Computed values

crystal	case	functional	remark	result
α-cristobalite SiO₂(101) with 4.9 ≡Si-OH per nm² (one OH per surface Si bearing it)	etch step (*O)2Si(OH)2 + H2O(g) + H2O(g) → (*O)Si(OH)3 + *OH + H2O(g) (H2O breaking the Si-O back bond, with a second H2O as the proton's relay; once the site has reacted with 1 H2O), lateral cell area of 1.63 nm²	transition-state theory on r2SCAN+rVV10	this method missed its lab check on barriers; a higher saddle may lie on the way	log10 of the first-order rate constant in s⁻¹ for reaction of the adsorbed reactant at 25 °C -7.6; log10 of the first-order rate constant in s⁻¹ for reaction of the adsorbed reactant at 250 °C 0.7; log10 of the first-order rate constant in s⁻¹ for reaction of the adsorbed reactant at 600 °C 5.1
TiN(111), with a full layer of O in the places of the next N, and H on one O in three	reaction O-H* + HfCl4 → O-HfCl3* + HCl (first ligand exchange), 0.93 nm² cell	transition-state theory on r2SCAN+rVV10	this method missed its lab check on barriers; a higher saddle may lie on the way	log₁₀ of the first-order rate constant for reaction from the adsorbed state, in s⁻¹, at 100 °C 4.1; log₁₀ of the first-order rate constant for reaction from the adsorbed state, in s⁻¹, at 200 °C 6.0; log₁₀ of the first-order rate constant for reaction from the adsorbed state, in s⁻¹, at 300 °C 7.3; log₁₀ of the first-order rate constant for reaction from the adsorbed state, in s⁻¹, at 400 °C 8.1
Si(001)-(2×1)-H surface	reaction Si3H8(g) + H* → SiH3* + Si2H6(g) (exchange with a surface group; the molecule's Si atom gives one of its own H atoms to the leaving group, and takes the surface's) at a surface Si atom, 2.36 nm² slab cell	transition-state theory on HSE06-D3(BJ)//r2SCAN+rVV10	not checked against measurements	log₁₀ of the first-order rate constant for reaction from the adsorbed state, in s⁻¹, at 800 °C 4.2; log₁₀ of the first-order rate constant for reaction from the adsorbed state, in s⁻¹, at 1000 °C 5.5
Ge(001)-(2×1), bare except at the reaction site	reaction BH* → B* + H* (decomposition of an adsorbed fragment; the group's H moves to a surface Ge atom that is bonded to its site) bridging neighbouring atoms of two dimers in one row (Ge and Ge), 2.56 nm² slab cell	transition-state theory on r2SCAN+rVV10	this method missed its lab check on barriers; a higher saddle may lie on the way; other bonds change too; the surface rearranged as it relaxed	log₁₀ of the first-order rate constant for barrier crossing at 300 °C, in s⁻¹ -3.2; log₁₀ of the first-order rate constant for barrier crossing at 400 °C, in s⁻¹ -0.7; log₁₀ of the first-order rate constant for barrier crossing at 500 °C, in s⁻¹ 1.1
Si(001)-(2×1)-Cl surface	reaction Ge (second layer) + Si (top layer) → Ge (top layer) + Si (second layer) (direct exchange between the top two layers; the two bonded atoms swap places directly, with no adatom or vacancy to help), 2.36 nm² slab cell	transition-state theory on rev-vdW-DF2//r2SCAN+rVV10	not checked against measurements	log₁₀ of the first-order rate constant for barrier crossing at 400 °C, in s⁻¹ -10.4; log₁₀ of the first-order rate constant for barrier crossing at 600 °C, in s⁻¹ -4.9; log₁₀ of the first-order rate constant for barrier crossing at 800 °C, in s⁻¹ -1.5; log₁₀ of the first-order rate constant for barrier crossing at 1000 °C, in s⁻¹ 0.9
(0001) surface of β-Si₃N₄ covered by 6.0 NH₂ and 6.0 NH per nm²	reaction N-AlMe2* + NH3 → N-AlMe(NH2)* + CH4 (co-reactant's ligand exchange; following N-H* + AlMe3 → N-AlMe2* + CH4; the grafted Al is bonded to one N and two NH2 of the surface), 1.50 nm² slab cell	transition-state theory on ωB97M-V//r2SCAN+rVV10	r2SCAN+rVV10 missed its lab check on barriers	log₁₀ of the first-order rate constant for reaction from the adsorbed state, in s⁻¹, at 300 °C -3.0; log₁₀ of the first-order rate constant for reaction from the adsorbed state, in s⁻¹, at 400 °C -0.8
clean (110) surface of InP	reaction AsH2C(CH3)3(g) → AsHC(CH3)3* + H* (dissociative adsorption; AsHC(CH3)3 goes to the In atom and H to the P atom) at two top atoms that surface each other across a trough (bare In and bare P), periodic cell with a 1.47 nm² cross section	transition-state theory on rev-vdW-DF2//r2SCAN+rVV10	r2SCAN+rVV10 missed its lab check on barriers	log10 of the first-order rate constant in s⁻¹ for barrier crossing from the adsorbed state at 400 °C 10.5; log10 of the first-order rate constant in s⁻¹ for barrier crossing from the adsorbed state at 550 °C 10.9; log10 of the first-order rate constant in s⁻¹ for barrier crossing from the adsorbed state at 700 °C 11.2
bare wurtzite ZnO(10-10)	ligand transfer O* + Hacnac → O-H* + acnac* (acnac = 4-iminopent-2-en-2-olate), which hands acnac to a top Zn atom (originally bonded to 3 O), 1.34 nm² cell	transition-state theory on r2SCAN+rVV10	not checked against measurements	log10 of the first-order rate constant in s⁻¹ for reaction of the adsorbed reactant at 150 °C 11.8; log10 of the first-order rate constant in s⁻¹ for reaction of the adsorbed reactant at 250 °C 12.0; log10 of the first-order rate constant in s⁻¹ for reaction of the adsorbed reactant at 350 °C 12.1
hydroxylated m-HfO₂(-111) (2.3 terminal OH nm⁻², 2.3 bridging OH nm⁻²)	reaction O-HfI3* + H2O → O-HfI2(OH)* + HI (co-reactant's ligand exchange; following O-H* + HfI4 → O-HfI3* + HI; the grafted Hf is bonded to two O and one OH of the surface), 1.31 nm² slab cell	transition-state theory on r2SCAN+rVV10	this method missed its lab check on barriers; the barrier may be largely the molecule's release from another site; the products lie above the transition state	log₁₀ of the first-order rate constant for reaction from the adsorbed state, in s⁻¹, at 100 °C -3.8; log₁₀ of the first-order rate constant for reaction from the adsorbed state, in s⁻¹, at 200 °C -0.1; log₁₀ of the first-order rate constant for reaction from the adsorbed state, in s⁻¹, at 300 °C 2.3; log₁₀ of the first-order rate constant for reaction from the adsorbed state, in s⁻¹, at 400 °C 4.0
anatase-TiO₂ (101) surface without adsorbates	reaction Hf(NMe2)4 → Hf(NMe2)3* + NMe2* (dissociative adsorption), 1.16 nm² slab cell	transition-state theory on HSE06-D3(BJ)//r2SCAN+rVV10	r2SCAN+rVV10 missed its lab check on barriers; a higher saddle may lie on the way; a lower path may exist; crowded by its periodic images	log₁₀ of the first-order rate constant for reaction from the adsorbed state, in s⁻¹, at 100 °C 2.1; log₁₀ of the first-order rate constant for reaction from the adsorbed state, in s⁻¹, at 200 °C 4.4; log₁₀ of the first-order rate constant for reaction from the adsorbed state, in s⁻¹, at 300 °C 5.9; log₁₀ of the first-order rate constant for reaction from the adsorbed state, in s⁻¹, at 400 °C 6.9
pristine amorphous InGaZnO₄	reaction MoO2Cl2 → MoO2Cl* + Cl* (dissociative adsorption), periodic cell with a 1.16 nm² cross section	transition-state theory on HSE06-D3(BJ)//r2SCAN+rVV10	r2SCAN+rVV10 missed its lab check on barriers; one patch of a glass that a learned potential made	log10 of the first-order rate constant in s⁻¹ for barrier crossing from the adsorbed state at 100 °C 5.3; log10 of the first-order rate constant in s⁻¹ for barrier crossing from the adsorbed state at 200 °C 7.0; log10 of the first-order rate constant in s⁻¹ for barrier crossing from the adsorbed state at 300 °C 8.1; log10 of the first-order rate constant in s⁻¹ for barrier crossing from the adsorbed state at 400 °C 8.8
otherwise H-covered GaN(0001), strained by +3.0% in its plane	reaction CH3* + H* → CH4(g) (recombinative desorption) at two neighbouring top atoms (Ga-CH3 and Ga-H), H on three top atoms in four, 1.11 nm² cell	transition-state theory on HSE06-D3(BJ)//r2SCAN+rVV10	r2SCAN+rVV10 missed its lab check on barriers	log₁₀ of the first-order rate constant for barrier crossing at 700 °C, in s⁻¹ -0.4; log₁₀ of the first-order rate constant for barrier crossing at 900 °C, in s⁻¹ 1.9; log₁₀ of the first-order rate constant for barrier crossing at 1100 °C, in s⁻¹ 3.5
Au(111) with a terrace Cl coverage of 5.2 nm⁻²	etch step *AuCl + *Cl → AuCl2(g) (the Au is an adatom, and takes Cl from the terrace), lateral cell area of 1.16 nm²	transition-state theory on r2SCAN+rVV10	not checked against measurements; the products lie above the transition state	log10 of the barrier-crossing rate constant in s⁻¹ at 25 °C 9.2; log10 of the barrier-crossing rate constant in s⁻¹ at 250 °C 10.6; log10 of the barrier-crossing rate constant in s⁻¹ at 600 °C 11.3
bare AlN(10-10) surface	reaction In (adatom) + Al (top layer) → In (top layer) + Al (adatom) (an adatom's exchange into the top layer), 1.23 nm² slab cell	transition-state theory on ωB97M-V//r2SCAN+rVV10	not checked against measurements	log₁₀ of the first-order rate constant for barrier crossing at 1100 °C, in s⁻¹ 1.6; log₁₀ of the first-order rate constant for barrier crossing at 1350 °C, in s⁻¹ 3.3; log₁₀ of the first-order rate constant for barrier crossing at 1600 °C, in s⁻¹ 4.6
pristine Mo(110) surface	reaction OMe* + H* → MeOH (ligand's removal by adsorbed hydrogen; following MeOH → OMe* + H*), 1.12 nm² slab cell	transition-state theory on RPBE//r2SCAN+rVV10	not checked against measurements; the products lie above the transition state	log₁₀ of the first-order rate constant for barrier crossing at 100 °C, in s⁻¹ -8.9; log₁₀ of the first-order rate constant for barrier crossing at 200 °C, in s⁻¹ -4.1; log₁₀ of the first-order rate constant for barrier crossing at 300 °C, in s⁻¹ -1.0; log₁₀ of the first-order rate constant for barrier crossing at 400 °C, in s⁻¹ 1.2
clean Ge(001)-2×1	reaction As (adatom) + Ge (top layer) → As (top layer) + Ge (adatom) (an adatom's exchange into the top layer), 2.56 nm² cell	transition-state theory on rev-vdW-DF2//r2SCAN+rVV10	not checked against measurements	log₁₀ of the first-order rate constant for barrier crossing at 300 °C, in s⁻¹ 5.2; log₁₀ of the first-order rate constant for barrier crossing at 400 °C, in s⁻¹ 6.3; log₁₀ of the first-order rate constant for barrier crossing at 500 °C, in s⁻¹ 7.1